| Crystal | Symmetry | System | Theory | Remark | Vacuum work function [eV] |
|---|---|---|---|---|---|
| Sc5HfZn6 | - | (010) slab, around 14 Å thick, {110} surface in the parent cubic setting, substitutional Lu on the outermost Sc sites | vdW-DF | - | 3.03 |
| tetragonal Ba2Sr4Bi3O2 (100) surface | No. 139 | slab thickness = 7.6 Å | WC | - | 2.22 |
| cubic Y2FeGa6 (111) surface | No. 225 | slab thickness = 4.9 Å | HSE06 | - | 4.12 |
| hexagonal Pd3In (0001) surface | No. 194 | slab thickness = 20.4 Å | LDA | doubtful | 5.16 |
| RuCo2PtAl4 | - | (11-20) film, about 8 Å thick ({110} on the underlying cubic axes), with Ge for the outermost Al | GAM | - | 4.59 |
| orthorhombic W2PtPd3 (110) surface | No. 25 | slab thickness = 9.0 Å | MS0 | - | 5.17 |
| tetragonal TiNb4C4 (001) surface | No. 87 | slab thickness = 4.4 Å | r²SCAN+SOC | doubtful | 3.36 |
| orthorhombic WSnS4 | No. 59 | 2D form, 2 monolayers | vdW-DF3-opt1 | - | 6.08 |
| Ir3RhIn4 | I4/mmm | (100) surface, 4.6 Å film | r2SCAN | - | 4.67 |
| orthorhombic SrMgPtGa2 (100) surface | No. 44 | slab thickness = 4.4 Å | PBEsol | - | 2.87 |
| orthorhombic Ti3MoGa2 (100) surface | No. 65 | slab thickness = 6.4 Å | SG4 | - | 4.44 |
| orthorhombic LaCrSe3 (010) surface | No. 62 | slab thickness = 3.9 Å | PBEsol | - | 4.84 |
| Hf2Pt2S3Se5 | - | Br substitutional on S (BrS) (site 1 of 3) in a sheet, 1 of 9 replaced | r2SCAN | - | 5.19 |
| hexagonal PtCu3 (0001) surface | No. 194 | slab thickness = 6.3 Å | TM | doubtful | 5.17 |
| tetragonal MgGa2SiAs4 (100) surface | No. 121 | slab thickness = 14.4 Å | r2SCAN | - | 4.34 |
| Zr3GeO | Cmcm | (100) surface, 3.5 Å film | r²SCAN+D3(BJ) | - | 3.37 |
| IrRh2NiAl4 | R-3m | (10-10) surface, 4.8 Å film | r²SCAN+rVV10 | - | 4.77 |
| tetragonal Ti5ZnSb2 (101) surface | No. 140 | slab thickness = 6.9 Å | PBEsol | - | 3.78 |
| monoclinic Rh2Ga5 (001) surface | No. 15 | slab thickness = 3.6 Å | PBEsol | - | 4.34 |
| tetragonal RhCo2Al3 (110) surface | No. 123 | slab thickness = 4.1 Å | HSE06 | doubtful | 4.49 |
| L12 Fe3Ni (111) surface | - | slab thickness = 4.0 Å | PBEsol | - | 4.96 |
| monoclinic Ni3GeSi2 (100) surface | No. 11 | slab thickness = 11.4 Å | r²SCAN+rVV10 | - | 4.87 |
| VMn2Al5 | I4/mmm | (100) surface, 7.6 Å film | PBEsol | - | 4.58 |
| tetragonal ZrTi2V2N5 (110) surface | No. 139 | slab thickness = 8.5 Å | r²SCAN+SOC | - | 2.77 |